Simulation summary

When Gd2CF2 (P-3m1) (at 300 K) is calculated with DFT-r2SCAN, the lattice thermal conductivity κ_L in the a direction is 6.7 W/(m K), the κ_L,b is 6.7 W/(m K) and the c-axis phonon thermal conductivity k_ph is 4.3 W/(m K).
We ran r2SCAN+rVV10 on MgLa₂S₄ (No. 62) (absolute temperature 600 K) and found that its lattice contribution to the thermal conductivity is 1.3 W/(m K), its phonon thermal conductivity of the isotopically pure crystal is 1.3 W/(m K), its κ_lat (grain size 100 nm) is 1.0 W/(m K), its phonon thermal diffusivity is 0.90 mm²/s, its isochoric volumetric heat capacity is 1.45 MJ/(m³ K) and its heat-capacity-weighted anharmonic linewidth (% of frequency) is 4.3.
We ran r2SCAN+U on Mg2FeSbO6 (R3) (at 600 K) and found that its lattice contribution to the thermal conductivity is 5.6 W/(m K), its phonon thermal conductivity of the isotopically pure crystal is 5.6 W/(m K), its κ_lat (grain size 100 nm) is 4.1 W/(m K), its phonon thermal diffusivity is 1.6 mm²/s, its isochoric volumetric heat capacity is 3.60 MJ/(m³ K) and its heat-capacity-weighted anharmonic linewidth (% of frequency) is 2.8.
We ran r2SCAN+rVV10 on Yb(OH)2Cl (P21/m) (at 300 K) and found that its lattice contribution to the thermal conductivity is 5.0 W/(m K), its phonon thermal conductivity of the isotopically pure crystal is 5.1 W/(m K), its κ_lat (grain size 100 nm) is 3.6 W/(m K), its phonon thermal diffusivity is 2.1 mm²/s, its isochoric volumetric heat capacity is 2.43 MJ/(m³ K) and its heat-capacity-weighted anharmonic linewidth (% of frequency) is 5.6.
When Ca2ScNbO6 (P21/c) (at 300 K) is calculated with DFT-r2SCAN, the lattice contribution to the thermal conductivity is 5.0 W/(m K), the phonon thermal conductivity of the isotopically pure crystal is 5.0 W/(m K), the κ_lat (grain size 100 nm) is 3.8 W/(m K), the phonon thermal diffusivity is 1.9 mm²/s, the isochoric volumetric heat capacity is 2.68 MJ/(m³ K) and the heat-capacity-weighted anharmonic linewidth (% of frequency) is 2.4.
When orthorhombic-I ZrO₂ (absolute temperature 600 K) is calculated with DFT-r2SCAN, the lattice thermal conductivity κ_L in the a direction is 6.0 W/(m K), the κ_L,b is 4.8 W/(m K) and the c-axis phonon thermal conductivity k_ph is 5.8 W/(m K).
When double perovskite YSr₂SbO₆ (absolute temperature 600 K) is calculated with DFT-r2SCAN, the lattice thermal conductivity κ_L in the a direction is 1.9 W/(m K), the κ_L,b is 1.8 W/(m K) and the c-axis phonon thermal conductivity k_ph is 1.9 W/(m K).
We ran r2SCAN+rVV10 on SrAs (No. 189) (absolute temperature 600 K) and found that its lattice thermal conductivity κ_L in the a direction is 2.2 W/(m K), its κ_L,b is 2.2 W/(m K) and its c-axis phonon thermal conductivity k_ph is 2.2 W/(m K).
When V3S (I-42m) (at 600 K) is calculated with DFT-r2SCAN (remark: metallic, and in good metals electrons carry most of the heat; by r2SCAN, their part is 3.9 W/(m K) at 300 K; the lattice part leaves out scattering by electrons, so may be too high), the lattice contribution to the thermal conductivity is 5.2 W/(m K), the phonon thermal conductivity of the isotopically pure crystal is 5.2 W/(m K), the κ_lat (grain size 100 nm) is 3.8 W/(m K), the phonon thermal diffusivity is 1.6 mm²/s, the isochoric volumetric heat capacity is 3.20 MJ/(m³ K) and the heat-capacity-weighted anharmonic linewidth (% of frequency) is 1.9.
We ran r2SCAN+U on SrZnMnP₂O₈ (No. 2) (absolute temperature 600 K) and found that its lattice contribution to the thermal conductivity is 1.4 W/(m K), its phonon thermal conductivity of the isotopically pure crystal is 1.4 W/(m K), its κ_lat (grain size 100 nm) is 1.3 W/(m K), its phonon thermal diffusivity is 0.47 mm²/s, its isochoric volumetric heat capacity is 2.99 MJ/(m³ K) and its heat-capacity-weighted anharmonic linewidth (% of frequency) is 6.3.
We ran DFT-r2SCAN on CrN (No. 194) (absolute temperature 300 K) and found that its lattice thermal conductivity κ_L in the a direction is 78 W/(m K), its κ_L,b is 78 W/(m K) and its c-axis phonon thermal conductivity k_ph is 86 W/(m K). Measurements on CrN (cubic, Fm-3m) find a thermal conductivity of 11.7 W/(m K) (298 K).
When Rb₆O₂Se (No. 157) (absolute temperature 300 K) is calculated with r2SCAN+rVV10, the lattice thermal conductivity κ_L in the a direction is 0.88 W/(m K), the κ_L,b is 0.88 W/(m K) and the c-axis phonon thermal conductivity k_ph is 0.43 W/(m K).
When Al₃O₇P (No. 160) (absolute temperature 300 K) is calculated with DFT-r2SCAN, the lattice contribution to the thermal conductivity is 13 W/(m K), the phonon thermal conductivity of the isotopically pure crystal is 13 W/(m K), the κ_lat (grain size 100 nm) is 8.3 W/(m K), the phonon thermal diffusivity is 5.1 mm²/s, the isochoric volumetric heat capacity is 2.54 MJ/(m³ K) and the heat-capacity-weighted anharmonic linewidth (% of frequency) is 1.3.
We ran r2SCAN+U on YCrB₂O₆ (No. 148) (absolute temperature 300 K) and found that its lattice contribution to the thermal conductivity is 12 W/(m K), its phonon thermal conductivity of the isotopically pure crystal is 12 W/(m K), its κ_lat (grain size 100 nm) is 7.3 W/(m K), its phonon thermal diffusivity is 4.8 mm²/s, its isochoric volumetric heat capacity is 2.53 MJ/(m³ K) and its heat-capacity-weighted anharmonic linewidth (% of frequency) is 1.2.
When Cr₃GaZn₂Se₈ (No. 166) (absolute temperature 600 K) is calculated with DFT-r2SCAN, the lattice thermal conductivity κ_L in the a direction is 3.9 W/(m K), the κ_L,b is 3.9 W/(m K) and the c-axis phonon thermal conductivity k_ph is 3.6 W/(m K).
We ran r2SCAN+rVV10 on BaYCuSe3 (Cmcm) (at 600 K) and found that its lattice contribution to the thermal conductivity is 1.1 W/(m K), its phonon thermal conductivity of the isotopically pure crystal is 1.2 W/(m K), its κ_lat (grain size 100 nm) is 0.98 W/(m K), its phonon thermal diffusivity is 0.71 mm²/s, its isochoric volumetric heat capacity is 1.61 MJ/(m³ K) and its heat-capacity-weighted anharmonic linewidth (% of frequency) is 5.5.
When ZnSmPO (No. 166) (absolute temperature 300 K) is calculated with DFT-r2SCAN, the lattice thermal conductivity κ_L in the a direction is 11 W/(m K), the κ_L,b is 11 W/(m K) and the c-axis phonon thermal conductivity k_ph is 5.8 W/(m K).
We ran DFT-r2SCAN on CuKPO₄ (No. 64) (absolute temperature 600 K) and found that its lattice contribution to the thermal conductivity is 1.2 W/(m K), its phonon thermal conductivity of the isotopically pure crystal is 1.2 W/(m K), its κ_lat (grain size 100 nm) is 1.1 W/(m K), its phonon thermal diffusivity is 0.48 mm²/s, its isochoric volumetric heat capacity is 2.53 MJ/(m³ K) and its heat-capacity-weighted anharmonic linewidth (% of frequency) is 7.8.
When VCrMnSe₄ (No. 8) (absolute temperature 600 K) is calculated with DFT-r2SCAN (remark: metallic, and in good metals electrons carry most of the heat; the lattice part leaves out scattering by electrons, so may be too high), the lattice thermal conductivity κ_L in the a direction is 1.6 W/(m K), the κ_L,b is 1.9 W/(m K) and the c-axis phonon thermal conductivity k_ph is 1.4 W/(m K).
We ran r2SCAN+rVV10 on Sc₃SbTe₃ (No. 214) (absolute temperature 600 K) and found that its lattice contribution to the thermal conductivity is 2.3 W/(m K), its phonon thermal conductivity of the isotopically pure crystal is 2.4 W/(m K), its κ_lat (grain size 100 nm) is 1.7 W/(m K), its phonon thermal diffusivity is 1.6 mm²/s, its isochoric volumetric heat capacity is 1.44 MJ/(m³ K) and its heat-capacity-weighted anharmonic linewidth (% of frequency) is 2.6.
When CdSO₄·H₂O (No. 14) (absolute temperature 300 K) is calculated with DFT-r2SCAN, the lattice thermal conductivity κ_L in the a direction is 1.9 W/(m K), the κ_L,b is 1.6 W/(m K) and the c-axis phonon thermal conductivity k_ph is 1.2 W/(m K).
We ran DFT-r2SCAN on PtFeHf₂Sb₂ (No. 122) (absolute temperature 300 K) and found that its lattice contribution to the thermal conductivity is 9.7 W/(m K), its phonon thermal conductivity of the isotopically pure crystal is 9.7 W/(m K), its κ_lat (grain size 100 nm) is 5.4 W/(m K), its phonon thermal diffusivity is 4.9 mm²/s, its isochoric volumetric heat capacity is 1.98 MJ/(m³ K) and its heat-capacity-weighted anharmonic linewidth (% of frequency) is 0.53.
When HfMgN₂ (No. 166) (absolute temperature 300 K) is calculated with DFT-r2SCAN, the lattice thermal conductivity κ_L in the a direction is 21 W/(m K), the κ_L,b is 21 W/(m K) and the c-axis phonon thermal conductivity k_ph is 12 W/(m K).
When MoWTe₂S₂ (No. 187) (absolute temperature 600 K) is calculated with r2SCAN+rVV10, the lattice thermal conductivity κ_L in the a direction is 26 W/(m K), the κ_L,b is 26 W/(m K) and the c-axis phonon thermal conductivity k_ph is 0.69 W/(m K).